First-principles data

formula; space group; system; theory; remark; result
MgAl2O4 spinel; Fd-3m; Br replacing O (BrO); r²SCAN; -; "N_unpaired (q = +2) 1; N_unpaired (q = +1) 0.0; on-site magnetic moment of Br in the +2 charge state, integrated over the PAW sphere 0.21 μB"
elementary step Al(C2H5)3* ⟶ Al(C2H5)2* + C2H5* on Al3Ti(110) (Al termination) precovered with 2.9 CH3CH(CH3)O/nm²; -; periodic surface cell of 1.4 square nanometres; harmonic transition-state theory on rev-vdW-DF2; "this method missed its lab check on clean surfaces' barriers; an adsorbed state may be short-lived; the layer rearranges into a lower form than its reference; may be too fast, as any rise to the separated fragments isn't counted"; "base-10 logarithm of the forward reaction rate constant in s⁻¹ at 200 °C 7.5; base-10 logarithm of the forward reaction rate constant in s⁻¹ at 300 °C 8.0; base-10 logarithm of the forward reaction rate constant in s⁻¹ at 400 °C 8.4"
bare NiSi(010), in the setting Pnma, whose b is the shortest axis; -; "surface Ni atom (bonded to 4 Si, and to Cl of the adsorbate; 0.1 Å above the adsorbate-free surface's top heavy atom; one of 2 alike) beside intact adsorbed PCl3, coverage 0.89 per nm²"; RPBE ΔSCF on r²SCAN+rVV10 geometries; "its lab check passed, but had no case like this; the thin slab distorts; the surface is metastable, as it has a lower form; at best metastable, as a reacted form is lower"; Ni 2p3/2 CLS relative to the substrate component -0.77 eV
amorphous indium-zinc oxide (1:2 In:Zn); -; "Zn atom (bonded to 4 O; 2.95 Å from the defect) at an O vacancy (charge +2; the missing O was bonded to 1 In and 3 Zn; nearest metals Zn at 2.3 Å, In at 2.4 Å, Zn at 2.8 Å, Zn at 2.9 Å and Zn at 3.0 Å)"; r²SCAN; "not checked against measurements; a learned potential made the glass; without the cell's charged background, about 0.2 eV higher per unit of positive charge; with the core hole its sign may differ"; "initial-state Zn 1s core-level binding energy shift relative to the Zn average in the defect-free film 0.28 eV; initial-state ΔBE(Zn 1s) vs. the same atom without the defect -0.01 eV"
HfSiO4; I41/amd; P on Si's site next to a vacancy of Hf, charge 0, spin 1/2, about C1 symmetry, nucleus: O with 1 Si at 1.63 Å and 2 Hf at 2.10 to 2.33 Å, 2.76 Å from the atom with the most spin; HSE; "this charge is never the stable one; the sign means little, as η is near 1"; "eQV_zz/h at the ¹⁷O nucleus 2.90 MHz; EFG asymmetry parameter η 0.91"
O dangling bond (backed by one Si) with added H near the interface of amorphous SiO2 on monolayer MoS2; -; within non-crystalline SiO2, 0.7 Å from interface no. 2; HSE06+D3(BJ); "one site in one model; includes a wider rearrangement of the stack; a lower structure may be missing; this method missed its lab check"; "E_bind (free H atom reference, >0 = bound), EF at midgap of single-layer MoS2 4.78 eV; energy to remove the bound H as a free atom, with EF at the CBM of monolayer MoS2 3.72 eV"
aqueous cleavage of the In-O bond of In(OH)2(H2O)-OSn(OH)3 (a cluster model of an oxide of In, Ga, Zn or Sn, such as IGZO or ITO) by water; -; hydrolytic cleavage in neat water with 3 additional explicit waters; ωB97M-V/C-PCM//B3LYP-D4; "this method missed its lab check; includes the metal's uptake of water; the metal may hold too few waters; forms with a further bridge, which can be much lower, were left out"; "free energy of the pre-reaction complex with respect to the isolated reactants at 25 °C -101.5 kJ mol⁻¹; ΔGTS relative to the free reactants for In–O bond scission at 25 °C -59.8 kJ mol⁻¹; ΔG(separated reactants → product complex) at 25 °C -80.8 kJ mol⁻¹"
rhombohedral LaAlO3; R-3c; N replacing O (NO), charge +3, C1 symmetry, local vibrational mode: the 2nd highest of 3 found about its light atoms; r²SCAN; its lab check passed, but had no case like this; "harmonic frequency 900 cm-1; harmonic wavenumber after ¹⁴N → ¹⁵N isotopic substitution at the defect N atom 894 cm-1; harmonic frequency with ¹⁸O substituted for ¹⁶O at a nearby O site 872 cm-1"
AlBr2Cl on aluminum-terminated D0₂₃-structured ZrAl3(110); -; -; RPBE//rev-vdW-DF2; the same calculation in rev-vdW-DF2 missed its lab check on binding energies; "harmonic-oscillator adsorption free energy at 10 Pa, 200 °C -0.09 eV; harmonic-oscillator adsorption free energy at 10 Pa, 300 °C 0.17 eV; harmonic-oscillator adsorption free energy at 10 Pa, 400 °C 0.43 eV"
InAs; F-43m; in compression along [111], other stresses relaxed; r²SCAN; past the first instability in r2SCAN; "interatomic distance of the most elongated In-As neighbor pair at 20% strain in compression 2.661 Å; interatomic distance of the most elongated In-As neighbor pair at 22% strain in compression 2.671 Å; interatomic distance of the most elongated In-As neighbor pair at 24% strain in compression 2.686 Å; interatomic distance of the most elongated In-As neighbor pair at 26% strain in compression 2.709 Å"
wurtzite GaN; P63mc; Fe on Ga's site next to S on N's site, charge 0, spin 2, about Cs symmetry, nucleus: Ga with 4 N at 1.90 to 1.97 Å, 3.27 Å from the atom with the most spin, mean of 2 alike; PBEsol on HSE06 geometries; -; "⁶⁹Ga nuclear quadrupole coupling eQV_zz/h -12.8 MHz; Voronoi spin population of the atom 0.008 electrons"
zinc-blende AlAs; F-43m; C replacing As complexed with interstitial H (C(As)–H(i)), charge -2, C2v symmetry, local vibrational mode: the 6th highest of 14; r²SCAN; -; "mode kinetic energy fraction on the defect C 0.79; fraction of the mode's kinetic energy on an Al atom 1.79 Å from the defect's H (larger fraction of 2 such atoms) 0.09; proportion of the vibrational mode's kinetic energy carried by an Al neighbour 1.79 Å away from the H of the defect (lesser share of 2 such neighbours) 0.09; angle of the mode eigenvector to a ⟨110⟩ axis at the defect's carbon atom 0 degrees"
α-Al2O3; R-3c; Cl replacing O complexed with La replacing Al (ClO–LaAl), charge 0, spin 1/2, about C1 symmetry, nucleus: O with 3 Al at 1.82 to 1.86 Å and 1 La at 2.17 Å, 2.17 Å from the atom with the most spin; DD-PBE0 on HSE06 geometries; this charge is never the stable one; "¹⁷O isotropic hyperfine coupling constant -78.7 MHz; A_dip(¹⁷O) (A∥ = A_iso + 2A_dip) -6.52 MHz; eQV_zz/h at the ¹⁷O nucleus 3.52 MHz; Voronoi spin population of the atom 0.074 electrons"
aqueous Si-O scission with HF2⁻ as the etching species (Si(OH)2F-OSi(OH)3 cluster for SiO2); -; 4 additional explicit H₂O, etchant at 1 mol L⁻¹, associative reaction path; r²SCAN-D4/SMD//B3LYP-D4; "this method missed its lab check; the vibrations don't confirm a saddle"; "maximum Gibbs energy rise from the reactants or any minimum to a later transition state at 25 °C 42.6 kJ mol⁻¹; base-10 logarithm of the per-bond Eyring rate in s⁻¹ at 25 °C and an etchant concentration of 1 mol L⁻¹ 5.3"
slab of GaN with SiO2-covered polar faces; -; "Ga atom (bonded to 2 N at 1.94 to 1.98 Å and 1 O at 2.19 Å; 2.0 Å from the defect's centre; 0.6 Å into the GaN from the interface at the Ga face (0001) of GaN) at an N vacancy (charge 0; spin moment 1 μB; 1.3 Å into the GaN from the interface at the Ga face (0001) of GaN) in a stack"; HSE; "one small model of the interface; atoms move off their sites"; gallium partial atomic charge (IAO scheme, ground state) 0.67 e
2H-AlN; -; Hf replacing Al complexed with Ti replacing Al (HfAl–TiAl), charge 0, spin 1, about C1 symmetry, nucleus: Ti with 4 N at 1.99 to 2.11 Å, part of the defect and with the most spin; PBEsol on HSE06 geometries; -; Voronoi spin population of the atom 1.099 electrons
adsorbate-free Ta(110); -; "surface Ta atom (bonded to 10 Ta, and to 2 Cl of the adsorbate; 0.1 Å above the adsorbate-free surface's top heavy atom) beside reacted Si2Cl6 (split into ClSi (on Ta), 5 × Cl (on Ta) and Si (on Ta)), surface coverage 0.81 nm⁻²"; r²SCAN+rVV10; other products may be lower; "minimum Ta–Ta bond length 2.83 Å; upper end of the Ta–Ta bond-length range 3.34 Å; shortest Ta–Cl bond length to the adsorbate 2.53 Å; d_max(Ta–Cl) to the adsorbate 2.54 Å"
single C atom inserted into amorphous TaN; -; one cell, most favorable site, Ta–2.09/2.16/2.20/2.22/2.31/2.40 Å, ZPE neglected; RPBE on rescaled r²SCAN geometries; "not checked against measurements; a most stable site has a host atom moved to another place, and a lower one may have been missed; a learned potential made the glass"; E_sol per atom at the most stable site, diamond reference -0.95 eV
bare GeO2(110) in the rutile structure; -; ordered monolayer of the phosphonic acid C4H11O3P (R-PO(OH)2 → RPO3H* + H*, R = butyl, H* on a surface anion), surface density 3.74 molecules per nm², 2 in each cell; BEEF-vdW on rev-vdW-DF2 geometries; "not checked against measurements; sensitive to the slab's thickness; a proton has passed between the heads, so the equation gives their average form"; energy change per molecule on reaction of the gas with the uncoated surface (negative if energy is released) -2.06 eV
α-cristobalite SiO2(101) with 4.9 single silanols per nm²; -; "reaction O-InMe(dmp)* + H2O → O-In(OH)(dmp)* + CH4 (co-reactant's ligand exchange; following O-H* + InMe2(dmp) → O-InMe(dmp)* + CH4; the grafted In is bonded to one O of the surface; dmp = 3-dimethylaminopropyl), 1.63 nm² cell"; HSE06-D3(BJ)//r²SCAN+rVV10; r2SCAN+rVV10 missed its lab check on barriers; "forward barrier from the adsorbed state 1.39 eV; ETS relative to the separated reactants 0.67 eV; backward activation energy from the adsorbed product complex 1.52 eV"
Ge(111), with one Cl on each top Ge atom; -; etch step (*Ge)3GeCl + Cl(g) → (*Ge)2GeCl2 + *Ge• (Cl• breaking the Ge-Ge back bond), 1.25 nm² cell; RPBE//r²SCAN+rVV10; "r2SCAN+rVV10 missed its lab check on barriers; a barrierless path may exist; a lower path may exist; its electronic state is in doubt; semilocal DFT tends to lower or remove radicals' barriers; the saddle may be that of another motion; without the halogen atom's spin-orbit coupling"; TS energy relative to separated reactants 0.45 eV
the aqueous oxidation of the Ge-Ge bond of GeH-Ge at a corner of a ten-atom cage cut from germanium and capped with H, as on a (111) face (a cluster model of germanium) by HO2⁻; -; 3 further explicit waters, etchant at 1 mol/L, multistep oxidation; LC-ωPBE-D3(BJ)/SMD//B3LYP-D4; "this method missed its lab check; no saddle was found, so a constrained structure stands in for it; in ωB97M-V/SMD it lies below a neighboring minimum, so is no barrier from that side"; ΔG‡(TS1) vs. separated reactants (Ge–O formation, 25 °C) 123.4 kJ mol⁻¹
Sr and Sn co-doped wurtzite AlN (8.33% and 8.33% of cation sites, respectively); -; zero pressure, single Al40Sr4Sn4N48 SQS realization, lowest switching path found with all atoms free to move independently, 48 f.u.; GGA-PBEsol; not checked against measurements; energy barrier to polarisation reversal, ΔEb 70.5 meV per formula unit
elementary step Co(CO)3(NO)* → Co(CO)2(NO)* + CO* over the Co/Si termination of CoSi(100) after deposition of 20.5 Co atoms per nm²; -; periodic surface cell of 1.17 square nanometres; harmonic transition-state theory on RPBE//rev-vdW-DF2; "an adsorbed state may be short-lived; it may split as it lands; may be too fast, as any rise to the separated fragments isn't counted"; "base-10 logarithm of the forward reaction rate constant in s⁻¹ at 200 °C 12.9; base-10 logarithm of the forward reaction rate constant in s⁻¹ at 300 °C 13.0; base-10 logarithm of the forward reaction rate constant in s⁻¹ at 400 °C 13.0"
SiO2 on diamond(111); -; "Si atom (bonded to 4 O at 1.60 to 1.63 Å; 4.6 Å into the amorphous SiO2 from the interface) in a stack"; HSE06 ΔSCF; "atoms' shifts narrowly missed their lab check; one small model of the interface; the frozen core made Si's shifts 12% too large in test molecules"; Si 2p binding energy shift relative to the average inside the amorphous SiO2 0.15 eV
shorted FeCAP made of (001)-oriented Pca21 Hf0.5Zr0.5O2 and (111)-oriented, titanium-terminated TiN electrodes; -; 8 cation planes thick, ordered alloy, rock-salt TiN strained to fit the film, abrupt single-domain model, polarization counted from cubic fluorite, with Y in place of all the outermost cations and 1/2 O removed for each outermost cation at its top interface, at the bottom electrode; LDA on r²SCAN+rVV10 geometries; "the same calculation in r2SCAN+rVV10 missed its lab check; includes any change in the interface's bonding"; change in electron Schottky barrier height on polarization reversal (P away from minus toward the electrode) 0.39 eV
the reaction Ru(Cp)* → Ru* + (Cp)* on Al/Ru-terminated RuAl(110); -; -; harmonic transition-state theory on r²SCAN+rVV10//rev-vdW-DF2; "the same calculation in rev-vdW-DF2 missed its lab check on barriers; a much lower path may exist; DFT didn't follow the whole path; the slab's lower magnetic state isn't used"; "base-10 logarithm of the forward reaction rate constant in s⁻¹ at 200 °C -3.9; base-10 logarithm of the forward reaction rate constant in s⁻¹ at 300 °C -1.1; base-10 logarithm of the forward reaction rate constant in s⁻¹ at 400 °C 0.9; log10 kb (s⁻¹ per site, unit coverages) at 300 °C 7.0"
reaction Rh(EtCp)(cod)* → Rh(cyclo[CH2CH2CHCHCH2CHCHCH])(EtCp)* + H* on Rh(111) precovered with 5.7 NH per nm²; -; 1.57 nm² cell, cod: 1,5-cyclooctadiene; r²SCAN+rVV10//rev-vdW-DF2; "the same calculation in rev-vdW-DF2 missed its lab check on clean surfaces' barriers; any barrier to entering the layer is left out; the slab's lower magnetic state isn't used"; ETS − E(gas-phase reactant) -0.31 eV
reaction Cu(P(CH3)3)(Cp)* → Cu(cyclo[CCHCHCHCH])(P(CH3)3)* + H* on Al-terminated θ-CuAl2(001) precovered with 2.7 CH3CH(CH2)CH3 per nm²; -; periodic surface cell of 1.83 square nanometres; harmonic transition-state theory on rev-vdW-DF2; "this method missed its lab check on clean surfaces' barriers; the surface itself rearranges; a bond is so stretched that an adsorbate may be little more than its pieces; the layer rearranges into a higher form than its reference, and a lower one may exist; the barrier may be far too high, as the path may not begin at the reactant's lowest pose; the search may have missed a lower arrangement of the layer; may be too fast, as any rise to the separated fragments isn't counted"; "base-10 logarithm of the forward reaction rate constant in s⁻¹ at 200 °C 6.0; base-10 logarithm of the forward reaction rate constant in s⁻¹ at 300 °C 7.6; base-10 logarithm of the forward reaction rate constant in s⁻¹ at 400 °C 8.7"
a bilayer of GaSe-type In2SSe (S-In-In-Se from the bottom) with its upper layer shifted 5/12 of the cell's long diagonal from AbbA AccA stacking; -; sites lettered from the bottom, anions in capitals, AbbA BaaB is at 1/3; r²SCAN+rVV10; not checked against measurements; "E − E(AbbA BaaB) 10.18 meV per unit cell; d_int (distance between the layers' facing atomic planes) 3.169 Å; ΔV (top vacuum − bottom vacuum) 315.4 mV"
surface reaction Si2H6_ad → SiH3SiH2_ad + H_ad on Si-terminated NbSi2(10-12) in the presence of 9.1 coadsorbed Cl per nm²; -; periodic surface cell of 1.53 square nanometres; harmonic transition-state theory on optB88-vdW//rev-vdW-DF2; "the same calculation in rev-vdW-DF2 missed its lab check on clean surfaces' barriers; the layer has a lower arrangement that the search missed; the surface itself rearranges; counts from the reactant's rearranged layer; the top may be too high, as its layer is in a higher form than the reactant's; the search may have missed a lower arrangement of the layer; may include a further rebuilding of the surface; the barrier may be far too high, as the top wasn't joined to the reactant; getting through the layer probably has a higher barrier; no saddle, as the path falls straight to the products"; log10 of the reactive sticking probability at 300 °C, assuming no blocking by the layer -11.1
(2×2)-O/Ru(0001) (0.25 ML, hcp hollow); -; N atom (bonded to 2 C and Si) of intact adsorbed SiH3(NEt2), surface coverage 0.99 nm⁻²; r²SCAN on r²SCAN+rVV10 geometries; at best metastable, as a reacted form is lower; Bader charge on N in the ground state -1.56 e